Computed values

Pb₆HgS₆Se (R3m) by r2SCAN => CBM effective mass 0.21 m₀
Mo₃S₄SeTe (Cm) by rev-vdW-DF2 => CBM effective mass 0.64 m₀
Cs2PbCl2At2 (I4/mmm) by r2SCAN => CBM effective mass 0.34 m₀
LiTlS (P3m1) by SCAN+rVV10 => CBM effective mass 0.45 m₀